First-principles data

crystal	symmetry	case	theory	remark	result
wet chemical oxidation of the Zn-Te bond in ZnTe (cluster model Zn(OH)(H$_2$O)$_2$-TeH) by aqueous H$_2$O$_2$	-	microsolvated by 3 additional waters, etchant at 1 mol L⁻¹, alternative to the lowest-energy path found, oxidation in a single step	r²SCAN-D4/SMD//B3LYP-D4	this method missed its lab check; the metal has fewer neighbors than in many solids, so may react far more easily than its film; the metal may hold too few waters; ωB97M-V's barriers on metals are below measured ones	activation free energy at 25 °C (largest rise from the reactants or any earlier minimum) 37.3 kJ mol⁻¹
amorphous InGaO_x (In/Ga = 1/5)	-	In atom (with a share of the trapped electrons; neighbours O at 2.10, 2.16 and 2.24 Å; nearest metal Ga at 2.64 Å; 1.35 Å from the defect) at an O vacancy (charge 0; the missing O was bonded to 1 In and 2 Ga; nearest metals In at 1.4 Å, Ga at 1.5 Å, Ga at 2.5 Å, In at 3.4 Å and Ga at 3.6 Å)	HSE06 on r²SCAN geometries	such values missed their lab check, which had only other elements; a learned potential made the glass	¹¹⁵In C_Q 329 MHz; EFG tensor asymmetry 0.82
InAl3As4	P-43m	Li on Al's site, an ordered alloy	r²SCAN with HSE06 band edges	-	maximum stable charge state 0.00 e; lowest stable defect charge state -2 e
tungsten monocarbide (WC)	P$\bar{6}$m2	decohesion between adjacent (01$\bar{1}$2) planes, WC-type lattice, fracture surfaces ending in C and W respectively, their top layers 0.41 Å apart in the bulk	PBEsol on rescaled r²SCAN geometries	not checked against measurements; may be of another magnetic state	relaxed work of separation W$_{sep}$ in the 1×1 surface cell (both surfaces combined) 8.85 J/m^2; rigid decohesion energy (sum over both surfaces, no relaxation) 11.01 J/m^2; peak cohesive stress in unrelaxed cleavage, approximated by the stress at r2SCAN's peak-stress opening 84.6 GPa
reaction Ti(N(CH3)2)4* → Ti(CH3NCH2)(N(CH3)2)3* + H* on Si-terminated C54-TiSi2(111) precovered with 8.8 Cl per nm²	-	slab cell with a surface area of 1.82 nm²	harmonic transition-state theory on r²SCAN+rVV10//rev-vdW-DF2	the same calculation in rev-vdW-DF2 missed its lab check on clean surfaces' barriers; the surface itself rearranges; an adsorbed state may be short-lived; only a state on top of the layer, and a chemisorbed one may have been missed; the layer has a lower arrangement that the search missed; the layer rearranges into a higher form than its reference, and a lower one may exist; may include a further rebuilding of the surface; may be too fast, as any rise to the separated fragments isn't counted	log10(k$_1$/s⁻¹), forward step, T = 200 °C -4.2; log10(k$_1$/s⁻¹), forward step, T = 300 °C -1.9; log10(k$_1$/s⁻¹), forward step, T = 400 °C -0.3
CH$_3$CH$_2$CH$_2$CH$_3$ on η2-CuAl(001), Al/Cu termination, axes chosen so that b < c < a	-	-	rev-vdW-DF2	-	adsorption-induced change in zero-point energy -0.01 eV; net QTAIM charge on the adsorbate -0.09 e; work function change upon adsorption at one adsorbate per 1.23 nm² -0.21 eV; maximum harmonic vibrational wavenumber of the adsorbate 3003 cm⁻¹
MgZn3Se4	P-43m	Sc on Mg's site, an ordered alloy	hybrid DFT (HSE06)	a further charge may be stable; this method missed its lab check	maximum stable charge state 1 e; lowest stable defect charge state 0.00 e
B(OH)$_2$-OSi(OH)$_3$ + F⁻ reaction in water (B-O cleavage, borosilicate glass cluster model)	-	microsolvated by 4 extra waters, 1 mol/L etchant, associative route	LC-ωPBE-D3(BJ)/SMD//B3LYP-D4	this method missed its lab check	activation free energy at 25 °C (largest rise from the reactants or any earlier minimum) 69.3 kJ mol⁻¹; log10 of the pseudo-first-order Eyring rate constant per bond in s⁻¹ at 25 °C and 1 mol/L etchant 0.7
bare Ir(111)	-	band of the rock of CH3 bonded to Si (the highest in wavenumber of 3 such; 3 modes per cell) at the reacting site after the step SiHMe3 → SiMe3* + H*, 1.0 nm² cell	rev-vdW-DF2	such values missed their lab check in r2SCAN+rVV10; the product may have lower forms	harmonic band position averaged over modes with intensities as weights 803 cm⁻¹
ZrN(100) surface carrying 28.6 adsorbed oxygen atoms per nm², with no adsorbates beforehand	-	0.84 nm² slab cell	r²SCAN+rVV10	a rebuilt layer, which a real surface needn't reach; from a provisional projection; its electronic state is in doubt; the slab may be too thin	mean ICOHP of the intact Zr–N back bonds before modification, for surface Zr bonded to 5 O of the added atoms -3.76 eV; final-state average ICOHP of the unbroken back bonds to N of surface Zr atoms having 5 added O neighbors -3.31 eV
a single Zn adatom on bare InP(110)	-	-	rev-vdW-DF2	the same calculation in r2SCAN+rVV10 missed its lab check on metal adatoms; the adatom is metastable, as it's lower once it enters or rearranges the surface	adatom binding energy relative to the free atom (negative = bound) -0.750 eV
zinc-blende boron nitride	-	nitrogen self-interstitial ($\mathrm{N_{i}}$), charge +1, D2d symmetry, local vibrational mode: the only one, mainly a stretch of N-N	DFT (r2SCAN)	-	Δω$_{harm}$ (¹⁴N → ¹⁵N at the defect N) -27.8 cm⁻¹; ¹⁴N → ¹⁵N isotope shift of the harmonic frequency for an N atom 1.24 Å from the defect N atom -27.7 cm⁻¹
the reaction Ni(iPr-dad)2(g) + 1/2 [AlCl3]2(g) + 3/2 H2(g) → NiAl(s) + 2 iPr-dad(g) + 3 HCl(g)	-	iPr-dad: 1,4-diisopropyl-1,4-diazabutadiene	optB88-vdW//rev-vdW-DF2	this method missed its lab check, putting depositions too far uphill	electronic energy change of the reaction, ΔE 3.58 eV; Gibbs free energy change at 200 °C for gaseous reactants and products each at 1 bar 1.70 eV; Gibbs free energy change at 300 °C for gaseous reactants and products each at 1 bar 1.33 eV; Gibbs free energy change at 400 °C for gaseous reactants and products each at 1 bar 0.96 eV
glassy Ga$_2$O$_3$	-	Ga atom (bonded to 4 O at 1.81 to 1.90 Å), defect-free, melt-quenched sample 5	LAK on r²SCAN geometries	such values missed their lab check; a learned potential made the glass	⁷¹Ga quadrupole coupling constant (C_Q) -24.9 MHz
a free-standing (001) film of 6 cation layers cut from monoclinic (P21/c) Hf0.5Zr0.5O2	-	Hf and Zr in alternate planes, 2×1 cell, bare, doped with 2 La for Hf and 1 O vacancy per 53 Å² cell, dopants in the outermost cation layer at the face with the lower vacuum level before doping	LDA on r²SCAN+rVV10 geometries	not checked against measurements; includes a lasting rearrangement of the host	La solution energy with hexagonal La$_2$O$_3$ as reactant and monoclinic HfO$_2$ as product -0.999 eV per La; change with doping in E$_{vac}$(high) − E$_{vac}$(low), with high and low denoting the faces as ranked before doping 1.59 eV
bare Al(111) slab	-	O atom (bonded to 3 Al of the surface) of reacted RuO4 (split into O3Ru (on Al) and O (on Al)), coverage = 0.91/nm2	PBEsol ΔSCF on r²SCAN+rVV10 geometries	not checked against measurements; other products may be lower	O 1s BE shift (after adding the work function of the surface without adsorbates, reference: O attached to Ru in RuO$_4$ vapor) -4.08 eV
amorphous InGaO_x (In/Ga = 1/2)	-	In atom (bonded to 6 O; 3.94 Å from the defect) at an O vacancy with one H 3.6 Å away (charge -1; as H on metal; the missing O was bonded to 1 In and 2 Ga; the metals nearest to the vacant site are In at 1.5 Å, Ga at 1.7 Å, In at 2.5 Å, Ga at 3.0 Å and Ga at 3.3 Å)	HSE06 on r²SCAN geometries	such values missed their lab check, which had only other elements; a learned potential made the glass; metals trap two of the electrons, and in HSE06 such forms are almost never as stable as charge +1	¹¹⁵In C_Q 221 MHz
one N2 molecule on free-standing monolayer 1H-WS2 with two S vacancies, one in each face and as close as they can be	-	-	r²SCAN+rVV10	r2SCAN+rVV10 missed its lab check on the few such cases measured; the molecule can also react with the sheet	adsorption energy E$_{ads}$ in the physisorbed state (negative when bound) -0.149 eV
missing arsenic atom near the interface of In$_{0.5}$Al$_{0.5}$As coherently grown on In$_{0.5}$Ga$_{0.5}$As(001)	-	in the In$_{0.5}$Al$_{0.5}$As, 2.2 Å away from interface 1, site bonded to 2 aluminum and 2 indium atoms	DFT (r2SCAN)	one site in one model; shallow levels aren't counted	sole stable charge state within the In$_{0.5}$Ga$_{0.5}$As band gap 1 e
antiferrodistortive strontium titanium oxide	-	aluminum at the titanium position ($\mathrm{Al_{Ti}}$), net spin moment: 2 μB for charge +1, 1 μB for charge 0	hybrid DFT (HSE06)	one charge is never the lowest (negative U); depends on the cell's size; the host itself traps this carrier about as well; may include a distortion of the host itself	(+/0) donor level above the valence band 0.35 eV; (+/0) donor level below the conduction band 3.01 eV
a-SiO$_2$ (4.1 OH/nm²)	-	band of the Si-O stretch of OH bonded to Si (mixed with the motion of the slab's own bonds; the lower in wavenumber of 2 such; 4 modes per cell) at the reacting site before the step O-H* + SiMe2(NMe2)2 → O-SiMe(NMe2)2* + CH4, 1.5 nm² per periodic cell	rev-vdW-DF2	one small patch, and a learned potential made the glass	mean length of the bonds involved in the stretch 1.635 Å
bare Pt(111) slab	-	Cl atom (bonded to Hf) of intact adsorbed HfCl4, coverage = 0.94/nm2	r²SCAN+rVV10	-	Cl-Hf bond distance 2.33 Å; z − z(top heavy atom of the adsorbate-free surface) 4.1 Å
AlSc	Pm$\bar{3}$m	vacancy-assisted germanium migration, substitutional on the Al site, paired with V_Al	RPBE on r²SCAN geometries	not checked against measurements	E$_b$(solute–vacancy), with E$_b$ > 0 for attraction 0.27 eV
wolfram (W)	Pm$\bar{3}$n	interstitial iodine ($\mathrm{I_{i}}$), P_HI = P_H$_2$ = 1 bar, solid solution only, compounds not considered	r²SCAN+rVV10 on rescaled r²SCAN geometries	not checked against measurements; the small cell strains the interstitial, raising its energy	common logarithm of the equilibrium I-to-host atom ratio in solid solution at 100 °C -168.2; common logarithm of the equilibrium I-to-host atom ratio in solid solution at 400 °C -95.6; common logarithm of the equilibrium I-to-host atom ratio in solid solution at 800 °C -61.9
O adsorbed on clean Pd(111), coverage 7.6 nm⁻²	-	removal of one surface atom as PdO(g), 0.79 nm² slab cell	RPBE//r²SCAN+rVV10	not checked against measurements; a rebuilt layer, which a real surface needn't reach; an upper bound; its electronic state is in doubt; r2SCAN+rVV10's magnetism here may be an artefact	lowest removal energy found among the sites, with any ligands supplied by the surface 3.31 eV
polar orthorhombic (Pca21) HfO$_2$ with Gd on 6.25% of the cation sites and compensating vacancies on 1.56% of the O sites	-	(001) film, biaxial strain ε = +2%, one Hf$_{30}$Gd$_2$O$_{63}$ quasirandom cell, lowest-lying unconstrained +P to −P path found, 32 f.u.	DFT (LDA)	not checked against measurements; the path passes a structure below both polar states; its saddle is one of uniform reversal	ΔE$_{sw}$ (switching barrier) 15.3 meV per formula unit
polar o-phase (Pca21) Hf$_{0.5}$Zr$_{0.5}$O$_2$ (001) layer between two grounded Si-terminated CoSi$_2$ (001) contacts	-	8 cation planes thick, ordered alloy, fluorite-type CoSi2 strained to fit the film, abrupt single-domain model, polarization counted from cubic fluorite, with 1/2 O added and 1/2 H added for each outermost cation at its top interface, polarized away from the top interface, at the interface that the polarization points toward	r²SCAN+rVV10	not checked against measurements; the electrode is strained by up to 5.1%; an electrode reconstructed	d(outermost film cations–first electrode plane) 2.34 Å; buckling Δz of the first electrode plane 0.08 Å; areal charge density σ of the nearer electrode half from Bader analysis 2.04 e/nm²; mean Bader charge on the outermost oxygen atoms of the film -1.49 e; maximum protrusion of film oxygen beyond the film's outermost cations 0.66 Å
cubic yttrium(III) oxide	Ia$\bar{3}$	oxygen vacancy adjacent to calcium at the yttrium position ($\mathrm{V_{O}}$–$\mathrm{Ca_{Y}}$), q = -1, Y site (6 × O, 2.28 Å)	DFT (r2SCAN)	such values missed their lab check	average change in oxygen 1s binding energy from its perfect-crystal value for 2 atoms 2.4 Å from the defect center (initial-state approximation) -0.48 eV; average change in oxygen 1s binding energy from its perfect-crystal value for 2 atoms 2.8 Å from the defect center (initial-state approximation) -0.55 eV; O 1s binding energy shift from the defect-free crystal in the initial-state approximation, for one atom 3.5 Å from the defect centre (lower value of 2 site types at this distance) -0.51 eV; initial-state ΔE$_B$(O 1s) w.r.t. perfect crystal (one atom at r = 3.5 Å from defect center, higher-valued of 2 site types at this r) -0.23 eV; initial-state O 1s core-level shift ΔE$_B$ with respect to the perfect crystal for the atom at 3.6 Å from the defect centre -0.24 eV; initial-state O 1s core-level shift ΔE$_B$ with respect to the perfect crystal for the atom at 3.7 Å from the defect centre -0.22 eV
hexagonal La2O3	P-3m1	Y on La's site next to interstitial O, charge -1, spin 1/2, about Cs symmetry, nucleus: La with 7 O at 2.35 to 2.73 Å, 3.93 Å from the atom with the most spin	hybrid DFT (HSE06)	this charge is never the stable one; the isotropic part lacks core polarization	¹³⁹La isotropic hyperfine coupling constant 23.1 MHz; axial component T of the ¹³⁹La A-tensor (A∥ = a$_{iso}$ + 2T) 10.5 MHz
wurtzite GaN	P63mc	B on Ga's site next to Mn on Ga's site, charge -1, C1 symmetry, local vibrational mode: the highest of 7, mainly a stretch of N-B	DFT (r2SCAN)	-	harmonic vibrational frequency shift on substituting ¹⁰B for the defect's ¹¹B 21.6 cm⁻¹; harmonic wavenumber shift Δν for ¹⁵N-for-¹⁴N substitution at one nitrogen atom 1.58 Å from the defect's boron -4.7 cm⁻¹
unsupported 6-cation-layer ZrO$_2$ ($\bar{1}$11) slab cleaved from the monoclinic P21/c phase	-	unpassivated, 44 Å² cell containing 2 Lu_Zr and 1 oxygen vacancy, dopants in the second cation layer from the surface	PBEsol on r²SCAN+rVV10 geometries	not checked against measurements; includes a move of the O vacancy to the surface	lutetium dissolution energy (bixbyite Lu$_2$O$_3$ in, monoclinic ZrO$_2$ out) 0.144 eV per Lu; E$_{vac}$ offset change vs. undoped film (dopant-side face − far face) -0.66 eV
(0001) surface of β-Si$_3$N$_4$ terminated by NH$_2$ (6.0 nm⁻²) and NH (6.0 nm⁻²)	-	etch step (*N)2(*NH)Si(CF3) + HCl(g) → (*N)2(*NH)SiCl + CHF3(g) (HCl replacing CF3), A$_{cell}$ = 1.50 nm²	rev-vdW-DF2//r²SCAN+rVV10	not checked against measurements; a proton is already shared or passed in the adsorbed state	initial-state adsorption energy E$_{ad}$ (negative for binding) -0.99 eV